When a Ge dangling bond (backed by two Ge and one O) near the interface of Al2O3 on Ge(001) (0.3 Å into the Ge from interface 2, the lower (001) face of Ge against Al2O3, total charge 0, reaction: Ge• + H2 → Ge-H + H) is calculated with DFT-HSE06 (remark: one path at one site in one model; the released atom ends up bonded, not free; an end point may not be fully relaxed; more than one step, with one saddle converged; not checked against measurements), the reverse barrier is 0.72 eV.

We ran HSE06 on r²SCAN+rVV10 geometries on rock salt-type GaN:Sb (4.17% of cations) (fully relaxed Ga₄₆Sb₂N₄₈ supercell, one special quasi-random structure) (remark: the same calculation in r2SCAN+rVV10 missed its lab check; an electronic state is unsure; a structure has almost no gap, so the k-mesh may be too coarse) and found that its E − E_wz is 911.0 meV per formula unit.

When aqueous-phase Si–F scission of SiH₃-F by the OH⁻ ion (3 additional explicit water molecules, 1 M etchant, associative mechanism) is calculated with LC-ωPBE-D3(BJ)/SMD//B3LYP-D4 (remark: this method missed its lab check; the change with temperature is unreliable; rough, as its top isn't a saddle), the log10(k_Eyring/s⁻¹) per bond at 80 °C with 1 mol/L etchant is 6.9.

When the anatase polymorph of TiO₂ with substitution of 1 Ti by Nd and 1 O by F in every 8 formula units (lowest-energy configuration found, zero stress, space group Cm, ideal anatase axes with a ≤ b) is calculated with DFT (LDA) (remark: the same calculation in PBEsol on the r2SCAN+rVV10 structure missed its lab check), the optical dielectric constant ε_opt (E ∥ a) is 5.75, the ion-clamped dielectric constant along b is 6.28 and the optical dielectric constant along the c axis is 5.73.

When the aqueous cleavage of the Si-O bond of Si(OH)2(O⁻)-OSiH3 (a cluster model of SiO2 in an alkali) by HF (3 additional explicit water molecules, 1 M etchant, associative mechanism) is calculated with B3LYP-D4/C-PCM (remark: this method missed its lab check), the ΔG(lower → upper point) at T = 25 °C using the barrier-determining pair from ωB97M-V is 67.2 kJ/mol.

When Na on Zn's site next to a vacancy of O in wurtzite ZnO (P63mc) (in its lowest form at each charge) is calculated with DFT-r2SCAN (remark: not checked against measurements), the lowest principal value of the elastic dipole tensor for q = +1, E_F = E_VBM (positive = expansive) is 10.7 eV, the intermediate principal double-force moment of the defect (elastic dipole, positive = expansive), charge +1, Fermi level at the top of the valence band is 13.2 eV and the largest principal value of the elastic dipole tensor in charge state +1 with the Fermi level at the VBM (positive for lattice expansion) is 13.4 eV.

When the gas-phase dissociative ionization e⁻ + Hf(NH2)(NMe2)2 → Hf(NH2)(NMe2) + NMe2⁺ + 2 e⁻ is calculated with B2GP-PLYP-D3(BJ)//ωB97X-D3(BJ) (remark: not checked against measurements; a ground state's spin is unsure; the ion is taken intact, though it has a lower isomer), the thermochemical reaction threshold ΔE(0 K) is 12.63 eV.

When the reaction [Sb(OH)₄]⁻ + H₃PO₄ ⇌ [Sb(HPO₄)(OH)₂(H₂O)]⁻ + H₂O in aqueous solution (ligand, in any protonation state: phosphate) is calculated with ωB97M-V/SMD//B3LYP-D4 with 12 explicit outer waters (remark: not checked against measurements, and ωB97M-V/SMD's mean absolute error on binding constants is 1.8 log units), the logarithm of the equilibrium constant (log_10 K) at 25 °C is 11.7 and the ΔG°_rxn(25 °C) is -66.8 kJ/mol.

When the reaction PhCOOH → C7H5O2* + H* (by O-H scission; PhCOOH = benzoic acid) on amorphous HfO₂ with 6.7 OH/nm² (lateral cell area: 1.19 nm²) is calculated with r²SCAN+rVV10 (remark: not checked against measurements; one patch of a glass that a learned potential made; other bonds change too), the final-state energy with products adsorbed, relative to reactants at infinite separation is -1.66 eV.

We ran HSE06 (relaxed in HSE06) on H interstitial defect in a low-density amorphous InGaZnO₄ network (5.24 g cm⁻³) (E_F at CBM, ½H₂ as reference state, 168-atom structure no. 7) (remark: a learned potential made the glass; not checked against measurements) and found that its min. E_f over sites (charge state +1) is -0.81 eV and its ΔE_f(q = -1) at the lowest-energy site, with q = -1 limited to the hydride is 0.26 eV.

When the reaction Al-O + H2O → Al-OH + H-O of one molecule with one Al-O bond in amorphous Al3O3N (at one 1.74 Å bond picked for a low transition state, with the attacked Al bonded to 3 O and 1 N, and the leaving O to 3 Al at angles of 117° and 126° to the bond) is calculated with r²SCAN+rVV10 (remark: a learned potential made the glass; other bonds change too; the attacked bond doesn't fully break), the ΔE_ZPE at the TS (vs. free gas + empty glass) is 0.03 eV and the change in zero-point energy on reaction (from the free molecule and the empty glass) is 0.15 eV.

When the reaction SiMe3(NEt2) → SiMe3* + NEt2* (SiMe3(NEt2) = (diethylamino)trimethylsilane) on bare Mo(110) (1.12 nm² cell) is calculated with rev-vdW-DF2//r²SCAN+rVV10 (remark: r2SCAN+rVV10 missed its lab check on barriers), the E_a from the adsorbed state is 0.59 eV and the energy of the transition state with respect to the separated reactants is -0.36 eV.

We ran r²SCAN-D4//ωB97X-D3(BJ) on the complex of Al(C₂H₅)₂(CH₃) with Al(C₂H₅)(CH₃)₂ formed when Al(C₂H₅)₃ and Al(CH₃)₃ exchange ligands in the gas phase (singlet state) (remark: not checked against measurements) and found that its ΔH(298 K) relative to separated reactants is -99.6 kJ/mol.

We ran r²SCAN ΔSCF on r²SCAN+rVV10 geometries on a Br atom (bonded to Ti, and to Ru of the surface; one of 2 alike) of intact adsorbed TiBr4 on clean (0001) surface of ruthenium (adsorption density 0.99 nm⁻²) (remark: not checked against measurements; partly dissociated, with a bond stretched by over 18%) and found that its Br 3d5/2 CLS vs. Ti-bonded Br in gas-phase TiBr₄ (WF of the adsorbate-free surface added) is -1.92 eV, its Br 3d5/2 BE shift, initial-state part (adsorbate-free surface WF added, reference: Br bonded to Ti in gas-phase TiBr₄) is 0.33 eV and its core-hole screening part of the Br 3d5/2 CLS relative to Br bonded to Ti in an isolated TiBr₄ molecule, with the pre-adsorption surface work function added to the binding energy is -2.25 eV.

When tetragonal ZrO₂ (P42/nmc) whose cation sites are 6.25% La and 3.12% Ti and whose O sites are 1.56% vacant for charge compensation (fully relaxed Zr₂₉La₂TiO₆₃ supercell, one special quasi-random structure) is calculated with r²SCAN+rVV10 (remark: not checked against measurements), the VRH bulk modulus is 196 GPa and the isotropic aggregate shear modulus, (G_V + G_R)/2 is 63 GPa.

We ran HSE06 ΔSCF on an O atom (bonded to 2 Si at 1.63 to 1.64 Å with an angle of 133°; 5.0 Å into the amorphous SiO2 from the interface at the Si face (0001) of 4H-SiC) in a stack of SiO2 on the polar faces of 4H-SiC (model 4) (remark: atoms' shifts narrowly missed their lab check; one small model of the interface) and found that its O 1s CLS vs. mean BE inside a-SiO₂ is -0.10 eV.

When ZnEt2 adsorbed on hydroxylated bixbyite In2O3(111), with 3.4 bridging OH per nm² (0.56 intact molecules per nm²) is calculated with ωB97M-V//r²SCAN+rVV10 (remark: not checked against measurements; at best metastable, as a reacted form is lower in r2SCAN+rVV10; a bond of the surface opens), the electronic adsorption energy ΔE_ads, exothermic negative is -1.13 eV.

When V_Sn in free-standing monolayer SnO is calculated with dielectric-dependent range-separated hybrid r²SCAN, the q_max (stable charge states) is 1 e and the stable charge state, min. is -2 e.

We ran DFT-HSE06 on interstitial vanadium (V, which isn't a vacancy) in diamond cubic Si (Fd-3m) (net spin 3 μB at charge +2 and 4 μB at charge +1) (remark: this level is far from its measurements) and found that its double donor level (2+/+) above E_v is 0.43 eV and its double donor level (2+/+) below E_c is 0.71 eV.

We ran LC-ωPBE-D3(BJ)/SMD//B3LYP-D4 on the aqueous cleavage of the Ga-P bond of Ga(OH)2(H2O)-PH2 (a cluster model of GaP) by HF (4 further explicit waters, etchant at 1 mol/L, a path on which the metal first binds the new group) (remark: this method missed its lab check; the metal has fewer neighbors than in many solids, so may react far more easily than its film; the metal may hold too few waters; ωB97M-V's barriers on metals are below measured ones) and found that its ΔG‡(25 °C, largest rise from reactants or any earlier minimum, incl. off-path) is 56.8 kJ/mol and its log10(k_Eyring/s⁻¹) per bond at 25 °C with 1 mol/L etchant is 2.8.

When wurtzite-structure AlN containing 4.17 at.% strontium and 4.17 at.% tin relative to total cations (fully relaxed Al₄₄Sr₂Sn₂N₄₈ supercell, one special quasi-random structure) is calculated with DFT-PBEsol, the ε_11^S (static, ⊥ c) is 8.85 and the static dielectric constant parallel to c at constant strain, ε_∥^S is 11.13.

When a single gas-phase pair of neutral Mn and Xe atoms (state: lowest found, energy reference: free atoms) is calculated with scalar-relativistic MP2 (remark: not checked against measurements), the interaction energy at a separation of 1 Å is 171.3 eV, the interaction energy at a separation of 1.1 Å is 111.6 eV, the interaction energy at a separation of 1.2 Å is 75.69 eV, the interaction energy at a separation of 1.3 Å is 51.13 eV, the interaction energy at a separation of 1.4 Å is 34.65 eV and the interaction energy at a separation of 1.5 Å is 23.63 eV.

We ran DFT (LDA) on tetragonal (P42/nmc) ZrO2 with Ti on 6.25% of the cation sites (stress-free, one quasi-random Zr30Ti2O64 cell) (remark: not checked against measurements; the cell is held, and may deform if free) and found that its mean optical dielectric constant is 5.68.

We ran DFT-HSE06 on a vacancy–Si defect pair (Va_N–Si_Ga) in GaN (μ_tot(q = +3) = 1 μB, μ_tot(q = +2) = 0 μB, q = +3 in a metastable atomic configuration) (remark: one charge is never the lowest (negative U); the pair isn't bound at some charges; from an extrapolated curve; such barriers missed their lab check, and real ones can be far lower) and found that its ΔE_b for electron capture, q = +3 (classical, from potential energy curves along the configuration coordinate) is 1.29 eV.